Computed values

| Compound | Space group | System | Theory | Remark | Surface energy σ [J/m^2] |
|---|---|---|---|---|---|
| Ac<sub>3</sub>GeS<sub>2</sub> (10-1) surface | C2/c, monoclinic | - | DFT (r2SCAN) | - | 0.63 |
| Ba2Th3Sn3C | P63/mcm | (11-21) surface | DFT (r2SCAN) | - | 0.78 |
| Cs8Mg3Cd9Te4S12 | Pc | (111) surface | r2SCAN+rVV10 | - | 0.45 |
| hafnia (120) surface | Pbcn, orthorhombic | - | DFT (r2SCAN) | - | 1.57 |
| TiGeSe3 | Fddd | (011) surface | r2SCAN+rVV10 | - | 0.35 |
| Na3AlO2(O2) | Imma | (110) surface | DFT (r2SCAN) | - | 0.41 |
| terbium pyrogermanate (132) surface | C2/m, monoclinic | - | DFT (r2SCAN) | - | 1.15 |
| Ru<sub>2</sub>Ni<sub>8</sub>PrLa (100) surface | Pmmm, orthorhombic | - | DFT (r2SCAN) | - | 1.93 |
| ScAgBr<sub>4</sub> (311) surface | Cmmm, orthorhombic | - | DFT (r2SCAN) | perhaps lowered by a distortion | 0.13 |
| sulvanite-type copper vanadium telluride (100) surface | - | - | DFT (r2SCAN) | may be polar | 0.51 |
| double perovskite MgCa<sub>2</sub>TeO<sub>6</sub> (001) surface | - | - | DFT (r2SCAN) | - | 1.48 |
| RbZr3Ir3Pt2AlAs3 | R3m | (0001) surface | DFT (r2SCAN) | - | 0.45 |
| BiPt<sub>4</sub>Pd<sub>5</sub> (112) surface | I4/mmm, tetragonal | - | DFT (r2SCAN) | - | 1.55 |
| Hf<sub>2</sub>CdCaO<sub>6</sub> (010) surface | Pmc2<sub>1</sub>, orthorhombic | - | DFT (r2SCAN) | - | 1.39 |
| AlPdLi<sub>2</sub> (111) surface | P4<sub>2</sub>/mmc, tetragonal | - | DFT (r2SCAN) | - | 1.11 |
| Zn<sub>3</sub>Sr<sub>3</sub>Te<sub>2</sub>O<sub>12</sub> (211) surface | Ia-3d, cubic | - | r2SCAN+rVV10 | may be polar | 1.59 |
| chromium germanium carbide MAX phase (10-11) surface | - | - | DFT (r2SCAN) | - | 1.71 |
| MoB<sub>2</sub>S<sub>4</sub> (10-13) surface | P-6, hexagonal | - | r2SCAN+rVV10 | perhaps lowered by a distortion | 1.01 |
| GaCo<sub>2</sub>Ta<sub>2</sub>Sb (001) surface | Pmc2<sub>1</sub>, orthorhombic | - | r2SCAN+rVV10 | - | 1.85 |
| TaCrMn<sub>2</sub>O<sub>6</sub> (0001) surface | R32, rhombohedral | - | r2SCAN+U | - | 1.45 |
| Be<sub>2</sub>BPN<sub>4</sub> (102) surface | I-4, tetragonal | - | DFT (r2SCAN) | may be polar | 2.79 |
| InZn<sub>3</sub>LiS<sub>5</sub> (103) surface | C2, monoclinic | - | r2SCAN+rVV10 | - | 0.72 |
| MnFe2Ni | P4/mmm | (111) surface | DFT (r2SCAN) | - | 2.14 |
| RuSc<sub>4</sub>Br<sub>6</sub> (120) surface | Pbam, orthorhombic | - | r2SCAN+rVV10 | may be polar | 0.22 |